With phonons at Γ and the response to a field (r2SCAN+rVV10), we obtain for zinc-blende AlP (F-43m) a static permittivity, as AMSET was given it of 9.5 and a polar phonon's effective energy of 62 meV.

Calculations on HgMg2Se3 (Cc) with phonons at Γ and the response to a field (r2SCAN+rVV10) yield a static permittivity, as AMSET was given it of 10.0 and a polar phonon's effective energy of 20 meV.

Calculations on InSiS3 (P-31m) with phonons at Γ and the response to a field (r2SCAN) yield a static permittivity, as AMSET was given it of 10.9 and a polar phonon's effective energy of 32 meV.

Calculations on Zn2HgTe3 (Cc) with phonons at Γ and the response to a field (r2SCAN+rVV10) yield a static permittivity, as AMSET was given it of 13.4 and a polar phonon's effective energy of 16 meV.

Calculations on YNbO2(SeO3)2 (P21/c) with phonons at Γ and the response to a field (r2SCAN) yield a static permittivity, as AMSET was given it of 7.5 and a polar phonon's effective energy of 48 meV.

With phonons at Γ and the response to a field (r2SCAN+rVV10), we obtain for LaTeCl (P4/nmm) a static permittivity, as AMSET was given it of 16.5 and a polar phonon's effective energy of 23 meV.

Calculations on HgMgSeS (P3m1) (temperature: 900, carriers: holes, doping: 19) with phonons at Γ and the response to a field (r2SCAN+rVV10) yield a static permittivity, as AMSET was given it of 12.0 and a polar phonon's effective energy of 22 meV.

Calculations on TiGe2O6 (C2/c) with phonons at Γ and the response to a field (r2SCAN) yield a static permittivity, as AMSET was given it of 10.6 and a polar phonon's effective energy of 73 meV.

Calculations on BeZnTe2 (I-42d) (temperature: 900, bands: hse06, carriers: electrons, doping: 19) with phonons at Γ and the response to a field (r2SCAN+rVV10) yield a static permittivity, as AMSET was given it of 9.4 and a polar phonon's effective energy of 31 meV.

Calculations on Hg2MgS3 (Imm2) with phonons at Γ and the response to a field (r2SCAN+rVV10) yield a static permittivity, as AMSET was given it of 14.0 and a polar phonon's effective energy of 24 meV.

Calculations on AlInCu2Se4 (I-4) with phonons at Γ and the response to a field (r2SCAN+rVV10) yield a static permittivity, as AMSET was given it of 10.8 and a polar phonon's effective energy of 28 meV.

Calculations on Ag2SrGeSe4 (I222) with phonons at Γ and the response to a field (r2SCAN) yield a static permittivity, as AMSET was given it of 14.3 and a polar phonon's effective energy of 15 meV.

With phonons at Γ and the response to a field (r2SCAN+rVV10), we obtain for sulvanite-type copper niobium selenide a static permittivity, as AMSET was given it of 7.5 and a polar phonon's effective energy of 33 meV.

Calculations on Mg5CaO6 (C2/m) (temperature: 900, bands: hse06, carriers: electrons, doping: 19) with phonons at Γ and the response to a field (r2SCAN) yield a static permittivity, as AMSET was given it of 12.4 and a polar phonon's effective energy of 80 meV.

With phonons at Γ and the response to a field (r2SCAN), we obtain for orthorhombic zinc germanium nitride (Pna21) a static permittivity, as AMSET was given it of 10.0 and a polar phonon's effective energy of 79 meV.

With phonons at Γ and the response to a field (r2SCAN+rVV10), we obtain for GaIn7P8 (F-43m) a static permittivity, as AMSET was given it of 12.5 and a polar phonon's effective energy of 43 meV.

With phonons at Γ and the response to a field (r2SCAN), we obtain for Zn4CdSe5 (I-4) (temperature: 900, bands: hse06, carriers: electrons, doping: 19) a static permittivity, as AMSET was given it of 9.7 and a polar phonon's effective energy of 29 meV.

With phonons at Γ and the response to a field (r2SCAN), we obtain for cubic scandium nitride a static permittivity, as AMSET was given it of 50.0 and a polar phonon's effective energy of 81 meV.

Calculations on CdSbS2Br (C2/m) with phonons at Γ and the response to a field (r2SCAN+rVV10) yield a static permittivity, as AMSET was given it of 35.6 and a polar phonon's effective energy of 21 meV.

With phonons at Γ and the response to a field (r2SCAN+rVV10), we obtain for SnHgLi2Te4 (I-42m) a static permittivity, as AMSET was given it of 12.7 and a polar phonon's effective energy of 11 meV.

With phonons at Γ and the response to a field (r2SCAN+rVV10), we obtain for K3AsSe3 (P213) a static permittivity, as AMSET was given it of 7.7 and a polar phonon's effective energy of 16 meV.

Calculations on chalcopyrite LiInTe2 (I-42d) with phonons at Γ and the response to a field (r2SCAN) yield a static permittivity, as AMSET was given it of 9.1 and a polar phonon's effective energy of 22 meV.

With phonons at Γ and the response to a field (r2SCAN), we obtain for LuAsO4 (I41/amd) a static permittivity, as AMSET was given it of 9.5 and a polar phonon's effective energy of 57 meV.

With phonons at Γ and the response to a field (r2SCAN+rVV10), we obtain for hawleyite (cadmium sulfide) (temperature: 900, bands: hse06, carriers: holes, doping: 19) a static permittivity, as AMSET was given it of 8.9 and a polar phonon's effective energy of 37 meV.